Calculated properties

| Compound | Space group | Case | Theory | Remark | Result |
|---|---|---|---|---|---|
| CrPt5P | P4/mmm | neutral Cr-on-Pt antisite (12-fold site), 28-atom cell | r2SCAN meta-GGA | - | near-Fermi-level density of states (DOS, window half-width ≈ 0.4 eV) 0.681 states/eV per atom; spin polarization around the Fermi energy 63.54 %; total magnetization of the cell 18.31 Bohr magnetons; maximum local spin moment 3.556 Bohr magnetons |
| AgHg2BS4 | Pmn21 | Cl_S (site 3 of 3), 1 in every 16 substituted | DFT-LDA | - | theoretical largest energy gap near the Fermi level 0.727 eV; theoretical E_gap (HOMO-LUMO) 0.000 eV |
| BaSrGeO4 | P21/m | Ba_i^0, relative to the pure elements, supercell of 28 atoms | HSE06 hybrid DFT | - | formation energy E_f 1.19 eV |
| ZrTiSnS6 | - | neutral Zr-on-Sn antisite in a sheet, 36-atom cell | HSE06 hybrid DFT | - | theoretical largest energy gap near the Fermi level 1.409 eV; theoretical E_gap (HOMO-LUMO) 1.409 eV |
| NaNpCO5 | Pmn21 | - | LDA+U | - | maximum local spin moment 1.535 Bohr magnetons |
| CuAlSeTe | I212121 | - | HSE06 hybrid DFT | - | theoretical largest energy gap near the Fermi level 1.835 eV; theoretical E_gap (HOMO-LUMO) 1.835 eV |
| In3Al2N4As | R3m | - | DFT (PBEsol) | without LO-TO splitting | highest Γ-point phonon frequency 711 cm⁻¹ |
| MoGe2 | P6222 | (0001) surface, 6.7 Å film | r2SCAN meta-GGA | - | γ_surf 1.57 J/m^2 |
| CrTiSiN | R3m | (11-20) surface plane, 8.7 Å thick | GAM | - | vacuum work function 3.61 eV |
| YNiZn11 | P-1 | Va_Zn^0 (next to 10 Zn), supercell of 26 atoms | HSE06 hybrid DFT | - | near-Fermi-level density of states (DOS, window half-width ≈ 0.4 eV) 0.339 states/eV per atom |
| FePd3Cu | Cmcm | (001) surface, 7.7 Å film | HSE06 hybrid DFT | - | near-Fermi-level density of states (DOS, window half-width ≈ 0.2 eV) 0.261 states/eV per atom; spin polarization around the Fermi energy -17.83 %; maximum local spin moment 3.793 Bohr magnetons |
| Nb14VSn | P4/mmm | Va_Nb^0 (site 2 of 5), supercell of 32 atoms | vdW-DF2 | - | near-Fermi-level density of states (DOS, window half-width ≈ 0.4 eV) 1.128 states/eV per atom |
| Fe2CoPtB2 | Fmm2 | (110) surface, 7.4 Å film | HISS | doubtful: it includes the strain energy of another functional's geometry | γ_surf 1.67 J/m^2 |
| Hf2CSn | R-3m | Zr_Hf, 1 in every 14 substituted | optB88-vdW | doubtful: it includes the strain energy of another functional's geometry | energy of substitution -0.11 eV |
| TiCo | P4/mmm | - | r2SCAN meta-GGA | - | atomic volume 13.3 Å³ per atom |
| Pt2Ni5Ga2 | C2/m | (100) surface, 10.5 Å film | WC | doubtful: it includes the strain energy of another functional's geometry | γ_surf 2.53 J/m^2 |
| BaCF | C2/m | (010) surface plane, 8.7 Å thick | HISS | - | theoretical E_g 4.65 eV |
| SnSi3O8 | P3 | - | r2SCAN-L | - | formation energy per atom -2.45 eV per atom |
| In2Al3P3Sb2 | R3m | - | DFT (PBEsol) | - | second-order elastic constant C44 26.13 GPa; Voigt-Reuss-Hill Poisson ratio ν_VRH 0.295; Vickers hardness predicted by an empirical model 4.291 GPa; longitudinal acoustic velocity (polycrystalline average) 4.835 km s⁻¹; v_t (polycrystal) 2.606 km s⁻¹; Debye temperature from elastic wave velocities 293.6 K |
| Cu2GeTe3 | Imm2 | (010) surface plane, 6.3 Å thick | DFT (PBEsol) | - | theoretical E_g 0.00 eV |
| Ti2V2Si2C | Cm | - | DFT (PBEsol) | - | formation energy per atom -0.52 eV per atom |
| K2Li3Br5 | C2/m | (010) surface plane, 8.4 Å thick | DFT (PBEsol) | - | γ_surf 0.21 J/m^2 |
| BaLa2O4 | Fd-3m | Sr substituting for Ba, 1 in 4 | r2SCAN meta-GGA | - | a-axis lattice constant 10.45 Å; mean distance between the dopant and its 4 nearest neighbours 2.493 Å; change in cell volume per atom -1.237 % |
| BaPtZn3 | Cmc21 | (010) surface, 6.0 Å film | HSE06 hybrid DFT | - | near-Fermi-level density of states (DOS, window half-width ≈ 0.2 eV) 0.524 states/eV per atom |